DFT results

| Formula | Space group | Case | Functional | Remark | Result |
|---|---|---|---|---|---|
| germanium-I | - | F_i–C_Ge center, at the experimental lattice parameters, charge state -1 | r2SCAN | - | q_Bader(Ge) for one atom 1.6 Å from the defect center 0.61 e; q_Bader(Ge) for one atom 1.7 Å from the defect center 0.56 e; average Bader charge of 2 Ge atoms 3.0 Å from the defect center 0.35 e; average Bader charge of 4 Ge atoms 3.2 Å from the defect center 0.03 e; average Bader charge of 2 Ge atoms 3.6 Å from the defect center 0.10 e; average Bader charge of 2 Ge atoms 4.1 Å from the defect center -0.04 e |
| interstitial Ge in amorphous Al2O3 | - | defect charge +1, energetically preferred site of each cell, arithmetic mean over cells | r2SCAN | a learned potential made the glass | QB(Ge) 0.69 e; net spin moment 1 μ_B |
| bare Cu(111) surface | - | Ge atom (bonded to 2 H, and to 3 Cu of the surface) of intact adsorbed GeH2, adsorption density 1.14 nm⁻² | r2SCAN on r2SCAN+rVV10 geometries | at best metastable, as a reacted form is lower | ground-state Bader charge of Ge 0.46 e; net Bader charge of the core-ionized germanium atom, core-hole charge included 0.26 e; adsorbate Bader electron gain in the core-hole state (overstates charge transfer) 1.02 |
| Si0.5Ge0.5(100) with Si–OH and Ge–H on every dimer, alternating sides along the dimer row | - | surface Ge atom (bonded to H and 2 Ge, and to In of the adsorbate; 1.3 Å below the adsorbate-free surface's top heavy atom) beside reacted InMe3 (split into C2H6In (on Ge and O) and CH3 (on Si)), adsorption density 0.82 nm⁻² | r2SCAN on r2SCAN+rVV10 geometries | one random arrangement of the alloy; other products may be lower | ground-state Bader charge of Ge 0.08 e; net Bader charge of the core-ionized germanium atom, core-hole charge included -0.12 e |
| BN | F-43m | Ge on N's site at the coherent twin boundary on (111), a rotation twin, charge -1 | r2SCAN | - | net atomic charge of Ge from Bader analysis, site nearest the fault plane 0.36 e; dNN(Ge), site closest to fault plane 1.809 angstrom; QTAIM charge of Ge at a site remote from the fault 0.37 e; shortest bond length of Ge in the bulk-like region away from the fault 1.807 angstrom |
| α-cristobalite SiO2(101) slab with single (Q3) silanols at a coverage of 4.9 nm⁻² | - | Ge atom (bonded to 4 F, and to O of the surface) of intact adsorbed GeF4, adsorption density 0.61 nm⁻² | r2SCAN on r2SCAN+rVV10 geometries | at best metastable, as a reacted form is lower | ground-state Bader charge of Ge 2.70 e; net Bader charge of the core-ionized germanium atom, core-hole charge included 3.06 e; adsorbate Bader electron gain in the core-hole state (overstates charge transfer) 0.17 |
| hexagonal silicon carbide | P63mc | one Ge atom replacing one C atom at the (5,3)-type triple Shockley SF on (0001), 4H polytype, Zhdanov notation read towards the Si face, charge state 0 | r2SCAN (VASP) | - | net atomic charge of Ge from Bader analysis, site nearest the fault plane -1.9 e; minimum Ge–Si separation for the site nearest the fault plane 2.163 angstrom; off-site shift Δr(Ge) at the site closest to the fault 0.02 angstrom; QTAIM charge of Ge at a site remote from the fault -1.9 e; minimum Ge–Si distance far from the fault plane 2.163 angstrom; off-center displacement of Ge far from the fault 0.02 angstrom |
| Ir(111)-(2×2) with 0.25 ML of O in fcc sites | - | Ge atom (in ClGe; bonded to Cl, and to 3 Ir of the surface) of reacted GeCl4 (split into ClGe (on Ir) and 3 × Cl (on Ir)), adsorption density 0.98 nm⁻² | r2SCAN on r2SCAN+rVV10 geometries | other products may be lower | ground-state Bader charge of Ge 1.10 e; net Bader charge of the core-ionized germanium atom, core-hole charge included 0.89 e; adsorbate Bader electron gain in the core-hole state (overstates charge transfer) 1.15 |
| gaseous digermane (Ge2H6) | - | Ge atom (bonded to 3 H and Ge; one of 2 alike), isolated molecule | r2SCAN on r2SCAN+rVV10 geometries | - | ground-state Bader charge of Ge 0.93 e; net Bader charge of the core-ionized germanium atom, core-hole charge included 0.86 e |
| hexagonal La2O3 | P-3m1 | Ge on La's site, charge -1, atom: Ge with 3 O at 1.91 to 2.08 Å, part of the defect | r2SCAN | - | ground-state Bader charge of Ge 1.23 e |
| interstitial Ge in amorphous Ru50Ta50 | - | optimized from starting points in the largest free-volume pockets, avg. over sites | r2SCAN | a learned potential made the glass | net atomic charge of Ge at its resting site from Bader analysis -0.53 e; Bader atomic volume of Ge in the relaxed resting position 14.9 Å^3; Ge magnetic moment at the energy minimum 0.0 μ_B; equilibrium distance between Ge and the closest atom 2.43 angstrom |
| sapphire (alumina) | - | v_Al–Ge_Al center, charge -2, atom: Ge with 6 O at 1.85 to 1.94 Å, part of the defect | r2SCAN | - | ground-state Bader charge of Ge 2.55 e |